First-principles data

| Compound | Space group | Functional | Result | experimental value |
|---|---|---|---|---|
| Hf2Ni7 | C2/m | DFT (PBE) | ρ 11.03 g cm⁻³; energy relative to competing phases 7 meV per atom; cohesive energy of the solid 5.58 eV/atom; DOS at the Fermi level 0.85 per eV per atom | - |
| Br6 Cr1 Li1 Rb2 | P-3m1 | r2SCAN+rVV10 | ρ 4.07 g cm⁻³; energy relative to competing phases -9 meV per atom; cohesive energy of the solid 3.21 eV/atom | - |
| ordered Ba<sub>0.5</sub>Sr<sub>0.5</sub>MnO<sub>3</sub> | Fm-3m | r2SCAN+U | ρ 6.24 g cm⁻³; energy relative to competing phases 105 meV per atom | - |
| KCrO2 | I-42d | DFT (r2SCAN) | ρ 3.40 g cm⁻³; cohesive energy of the solid 4.43 eV/atom; DOS at the Fermi level 0.09 per eV per atom | - |
| Al4 Mo1 Ti4 | P4/mmm | DFT (r2SCAN) | ρ 4.60 g cm⁻³; cohesive energy of the solid 4.69 eV/atom; DOS at the Fermi level 0.58 per eV per atom | - |
| Cu2 I1 O6 | C2/c | r2SCAN+rVV10 | ρ 6.09 g cm⁻³; cohesive energy of the solid 3.46 eV/atom | - |
| B<sub>2</sub>O<sub>3</sub> (diboron trioxide) | I2<sub>1</sub>3 | DFT (r2SCAN) | ρ 0.53 g cm⁻³; energy relative to competing phases 38 meV per atom; cohesive energy of the solid 6.69 eV/atom | B2O3 (amorphous): density 1.81 g/cm³ (quenched glass); B2O3 (phase not stated): cohesive energy 6.467 eV per atom (heats of formation) |
| Na1 Nd1 O2 | I4<sub>1</sub>/amd | DFT (r2SCAN) | ρ 5.37 g cm⁻³; energy relative to competing phases -97 meV per atom | - |